DFT results

Tl<sub>2</sub>CeU<sub>2</sub>Se<sub>6</sub> (space group C2/m)
functional: r²SCAN+rVV10
atomic volume: 32.6 Å³/atom

Ba<sub>4</sub>YBi<sub>3</sub>O<sub>12</sub> (space group Im-3m)
functional: r2SCAN
atomic volume: 16.4 Å³/atom

LaMn<sub>4</sub>Sb<sub>12</sub> (space group Im-3)
functional: r2SCAN
atomic volume: 25.8 Å³/atom

TiPd4Al (space group C2/m)
functional: r2SCAN
atomic volume: 14.8 Å³/atom